DFT results

## amorphous InGaZnO4 generated with a cooling rate of 270 K/ps, Zn atom (bonded to 4 O; 3.20 Å from the defect) at an O vacancy (charge 0; the missing O was bonded to 2 Ga and 1 Zn; nearest metals Zn at 1.6 Å, Ga at 1.8 Å, Ga at 1.8 Å, Zn at 3.2 Å and In at 3.4 Å)
LAK on r²SCAN geometries results
remark: such values missed their lab check; a learned potential made the glass
zinc-67 quadrupolar coupling C_Q: 21.0 MHz